NiRu₃Si₈ in Pm3̄m, no. 221 by DFT (r2SCAN) → electronic density of states near the Fermi level (within about 0.4 eV) 0.429 states/eV per atom
Al₂AsSb in R3m, no. 160, neutral Al on the As site, 28-atom cell by DFT (r2SCAN) (remark: doubtful: the moment doesn't fit the electron count, so bands are partly filled on this k-mesh) → theoretical width of the largest electronic gap close to EF 0.595 eV, theoretical E_LUMO − E_HOMO 0.000 eV
NaTaS₂O in P4/mmm, no. 123 by DFT (r2SCAN) → theoretical E_gap 0.00 eV
ZrGa₃(100) surface in I4/mmm, no. 139, 7.8 Å film by PBE+D2 → electronic density of states near the Fermi level (within about 0.2 eV) 0.680 states/eV per atom